(10-1) MnGe<sub>2</sub>F<sub>6</sub> surface [P2<sub>1</sub>/c, monoclinic], top layer F, then F and F, from the bulk band edges by DFT-HSE06 => E<sub>vac</sub> − E<sub>CBM</sub> 1.8 eV
(111) Cu<sub>2</sub>CdSiSeS<sub>3</sub> surface [Cm, monoclinic], top layer Cu, then S, from the bulk band edges by DFT-r2SCAN => E<sub>vac</sub> − E<sub>CBM</sub> 4.0 eV
(100) barium pyroborate surface [P2<sub>1</sub>/c, monoclinic], top layer O, then Ba and O, from the bulk band edges by DFT-r2SCAN => E<sub>vac</sub> − E<sub>CBM</sub> -0.2 eV
(0001) CdI2-type hafnium disulfide surface, top layer S, then Hf, from the bulk band edges by DFT-HSE06 => E<sub>vac</sub> − E<sub>CBM</sub> 5.0 eV
Sr2CoWO6 [P-1], (01-2) surface, ending in O over O, from the bulk band edges by r2SCAN+U => E<sub>vac</sub> − E<sub>CBM</sub> 3.4 eV
(103) Ba<sub>2</sub>Zn<sub>3</sub>As<sub>2</sub>O<sub>2</sub> surface [I4/mmm, tetragonal], top layer BaZn, then As, from the bulk band edges by DFT-HSE06 => E<sub>vac</sub> − E<sub>CBM</sub> 2.1 eV
(100) Ba<sub>3</sub>Zn<sub>6</sub>Si<sub>4</sub>TeO<sub>20</sub> surface [C2/m, monoclinic], top layer 3 O, then BaZn<sub>2</sub>Te, from the bulk band edges by DFT-r2SCAN => E<sub>vac</sub> − E<sub>CBM</sub> 3.2 eV
Ba<sub>5</sub>Ru<sub>2</sub>O<sub>9</sub>(O<sub>2</sub>) [C2/c, monoclinic], (010) surface, top layer Ba (out of Ba<sub>3</sub>Ru<sub>2</sub>), then O, 4 O, Ba<sub>2</sub>Ru<sub>2</sub> (out of Ba<sub>3</sub>Ru<sub>2</sub>) and 2 O, from the bulk band edges by DFT-r2SCAN => E<sub>vac</sub> − E<sub>CBM</sub> 1.9 eV
Bi<sub>2</sub>(SeO<sub>3</sub>)<sub>2</sub>(SeO<sub>4</sub>) [C2/c, monoclinic], (100) surface, top layer O, then O and Bi, from the bulk band edges by DFT-HSE06 => E<sub>vac</sub> − E<sub>CBM</sub> 3.0 eV
C4H4BrCsN2O3 [P21/c], (111) surface, ending in H over OHBr, from the bulk band edges by DFT-HSE06 => E<sub>vac</sub> − E<sub>CBM</sub> 2.2 eV
(010) InGaS<sub>3</sub> surface [Cmc2<sub>1</sub>, orthorhombic], top layer S, then S and Ga, from the bulk band edges by DFT-HSE06 => E<sub>vac</sub> − E<sub>CBM</sub> 4.6 eV
(011) silver metagermanate surface [P2<sub>1</sub>2<sub>1</sub>2<sub>1</sub>, orthorhombic], top layer a half-occupied layer of Ag, then Ag, from the bulk band edges by DFT-HSE06 => E<sub>vac</sub> − E<sub>CBM</sub> 4.9 eV